First-principles data

ThWB₄(010) slab (space group Cmmm, orthorhombic) by r2SCAN meta-GGA -> workfunction 3.06 eV